Calculated properties

HSE run on α″-Fe₈N, (101) facet, 8.3 Å thin film (remark: doubtful: it includes the strain energy of another functional's geometry) finished: γ_surf = 2.22 J m⁻²
PET-OMAD-S (machine-learned potential) run on intermetallic Au₁₂Cu₃Zn [P4/mmm, no. 123], neutral copper vacancy (V_Cu) (site 2 of 2), relative to the pure elements, supercell of 32 atoms finished: ΔE_f = 0.43 eV
GGA-PBEsol run on BiSO₃F [P2₁/m, no. 11], (010) facet, 10.6 Å thin film finished: average distance from each atom to its closest neighbor = 1.773 Å, geometric slab thickness excluding atomic radii = 9.473 Å, shortest interatomic distance = 1.507 Å
r2SCAN+SOC run on yttrium zirconium germanide (YZrGe) [I4/mmm, no. 139] finished: atomic volume = 22.9 Å³ per atom
r²SCAN run on intermetallic LaPdSn₂ [Cmcm, no. 63], (100) facet, 11.2 Å thin film finished: calculated E_gap = 0.00 eV
LDA run on bismuth aluminum oxide (BiAl₃O₆) [C2, no. 5] finished: atomic volume = 13.3 Å³ per atom
r²SCAN run on mercury zinc selenide (HgZnSe₂) [I4̄2d, no. 122], (110) facet, 8.3 Å thin film finished: valence band maximum below the vacuum level = 5.79 eV
r2SCAN+D3(BJ)-ATM+SOC run on intermetallic ScZnGaAl [Pmmm, no. 47] finished: average DOS within approximately ±0.4 eV of the Fermi level = 0.292 states/eV per atom
DD-r2SCANH run on RbLiCrO4 [P63], S substituting for O (5-fold site), 1 in 24 finished: calculated widest band gap in the vicinity of the Fermi level = 5.214 eV, calculated electronic gap between occupied and empty levels = 5.214 eV
PET-MAD-S 1.6 (machine-learned potential) run on intermetallic Mg₃ZnAl₃ [P6₃/m, no. 176] finished: compression modulus = 54 GPa
r²SCAN run on PtNi5Ga2 [I4/mmm] finished: average DOS within approximately ±0.4 eV of the Fermi level = 0.626 states/eV per atom, spin polarisation near the Fermi level = -52.63 %, largest on-site spin moment = 0.472 Bohr magnetons
HSE06+D3(BJ) run on VTeSe₄ [C2/m, no. 12], two-dimensional (2D) nanosheet, thickness 1 layer (remark: doubtful) finished: electron affinity = 5.46 eV